(001) MnSe₂O₅ surface (space group C2/c), 10.2 Å film by DFT-LDA -> calculated band gap 1.61 eV
Sc₂InAlC (space group P4/mmm), Sn dopant on an In site, 1 in 6 by r2SCAN meta-GGA -> electronic DOS in a window of about ±0.4 eV centered on the Fermi energy 0.296 states/eV per atom
(101̄0) Y₂Pt₃Cu surface (space group P6₃/mmc), 14.1 Å film by HSE06 hybrid DFT -> electronic DOS in a window of about ±0.2 eV centered on the Fermi energy 0.411 states/eV per atom
In₃Ga₃S₈ (space group Imm2) by r2SCAN+rVV10 -> electronic DOS in a window of about ±0.4 eV centered on the Fermi energy 0.270 states/eV per atom
(110) rock-salt zinc oxide surface, 6.0 Å film by HSE03 -> calculated band gap 1.30 eV [experiment: bulk ZnO (phase not stated): band gap = 3.2 eV (near room temperature)]
Sc₃PtGa₂Al₃ (space group P6̄2m), neutral Sc-on-Al antisite, 27-atom cell, from the pure elements by DFT (PBEsol) -> energy of formation 1.13 eV
(110) Ni₂AgCuIn₈ surface (space group P422), 4.6 Å film by DFT (PBEsol) -> workfunction 4.21 eV
AuBiTe, (001)-oriented film, about 10 Å thick (on the ordered crystal's own axes), with Sb for the outermost Bi by DFT (PBEsol) -> workfunction 4.54 eV